When Cs4I3Cl (#123) is calculated with r2SCAN, the magnetization M is 0.00 μB per atom.

We ran r2SCAN on potassium sodium silicide (KNa3Si4) (#9) and found that its density is 1.78 g/cm³, its decomposition energy (negative if stable) is 13 meV per atom and its E_coh per atom is 2.92 eV atom⁻¹.